Within r2SCAN+U+rVV10, InCrI6 (C2) is found to have a 5s-projected electron count per In site in the occupied bands of 1.1, a centre of gravity of the occupied In 5s states with respect to the top of the valence band of -5.81 eV, a 5p-projected electron count per In site in the occupied bands of 1.7, a 3d-projected electron count per Cr site in the occupied bands of 4.7, a centre of gravity of the occupied Cr 3d states with respect to the top of the valence band of -2.36 eV and a 5p-projected electron count per I site in the occupied bands of 5.2.

Y5Mg4Ru4 (I4/m) was studied in r2SCAN, where its CIE 1976 lightness equals 81, its a* value equals 2, its color parameter b* equals -1 and its chroma (C*ab) equals 2.

Hf2AgZn16 (R3m) was studied in r2SCAN, where its 5d-projected electron count per Hf site in the occupied bands equals 3.9, its occupied Hf 5d band centre relative to EF equals -2.13 eV, its 4d-projected electron count per Ag site in the occupied bands equals 9.8, its occupied Ag 4d band centre relative to EF equals -5.53 eV, its 3d-projected electron count per Zn site in the occupied bands equals 10 and its occupied Zn 3d band centre relative to EF equals -7.99 eV.

HfTiPdAg (P4mm) was studied in r2SCAN, where its Ti quadrupolar coupling constant CQ (absolute value) equals 10.9 MHz, its highest ν_NQR(Ti) equals 2.34 MHz, its principal EFG component Vzz at the Pd site equals -8.66 ×10²¹ V/m², its (Vxx − Vyy)/Vzz at the Pd site equals 0.00, its Pd quadrupolar coupling constant CQ (absolute value) equals 138 MHz and its highest ν_NQR(Pd) equals 41.5 MHz.

Within r2SCAN, LaMn6Al6 (Imm2) is found to have a 5d-projected electron count per La site in the occupied bands of 2.7, an occupied La 5d band centre relative to EF of -2.39 eV, a 4f-projected electron count per La site in the occupied bands of 0.2, an occupied La 4f band centre relative to EF of -1.55 eV, a 3d-projected electron count per Mn site in the occupied bands of 5.6 and an occupied Mn 3d band centre relative to EF of -2.87 eV.

Within r2SCAN, Mg4In2Bi (I-42d) is found to have a CIE 1976 lightness of 89, an a* value of 2, a color parameter b* of 0.00 and a chroma (C*ab) of 2.

Within r2SCAN, Ca2MnP2 (Ibam) is found to have a principal EFG component Vzz at the Ca site of -1.38 ×10²¹ V/m², a (Vxx − Vyy)/Vzz at the Ca site of 0.44, a Ca quadrupolar coupling constant CQ (absolute value) of 1.36 MHz, a highest ν_NQR(Ca) of 0.287 MHz, a principal EFG component Vzz at the Mn site of 1.87 ×10²¹ V/m² and a (Vxx − Vyy)/Vzz at the Mn site of 0.71.

Within r2SCAN, Rb4Au7Sn2 (R-3m) is found to have a mean Bader basin volume V_Bader of Rb of 29.3 Å3, a mean Bader basin volume V_Bader of Au of 31.6 Å3 and a mean Bader basin volume V_Bader of Sn of 28.6 Å3.

AgAu4Zn15 (P4/mmm) was studied in r2SCAN, where its 4d-projected electron count per Ag site in the occupied bands equals 9.8, its occupied Ag 4d band centre relative to EF equals -5.83 eV, its 5d-projected electron count per Au site in the occupied bands equals 9.8, its occupied Au 5d band centre relative to EF equals -5.61 eV, its 3d-projected electron count per Zn site in the occupied bands equals 10 and its occupied Zn 3d band centre relative to EF equals -8.07 eV.

NaNiF4 (P2_1/c) was studied in r2SCAN+U, where its E above hull equals 14 meV per atom and its ρ equals 3.66 g/cc.

MgTa3S6 (P6322) was studied in r2SCAN, where its distance between the nearest tantalum and sulfur atoms equals 2.46 Å and its distance between the nearest magnesium and sulfur atoms equals 2.56 Å.

Within r2SCAN, Zr2Rh2Ge (C2/c) is found to have a CIE 1976 lightness of 78, an a* value of 3, a color parameter b* of 3 and a chroma (C*ab) of 4.